DFT results

1. Ti6Ga2C (Fm-3m), Si substituting for Ga, 1 in 8: DFT (PBEsol) (remark: doubtful) net spin moment of the cell 4.716 μB
2. Ru4Ni3 intermetallic, (100) thin film, t_film ≈ 8 Å, surface ∥ parent {221}_cubic, outermost Ru → Fe: DFT (r2SCAN) net moment 0.84 μB per atom
3. YbF3 (Pnma), Br substituting for F (2-fold site), 1 in 24: DFT (PBEsol) (remark: doubtful) substitution energy 3.47 eV
4. monoclinic ordered Sr2Mg0.5Zn0.5Sb2 (Cm): DFT (LDA) computed band gap 0.62 eV